Within PBEsol ΔSCF on r2SCAN geometries, Tc substituting for In in InP (charge 0, atom: P with 1 Tc at 2.30 Å and 3 In at 2.60 Å, 2.3 Å from the defect) (remark: such values missed their lab check, which had only other elements; one k-point can split like atoms by about 0.3 eV) is found to have a change in phosphorus 2p binding energy from its perfect-crystal value of 0.12 eV.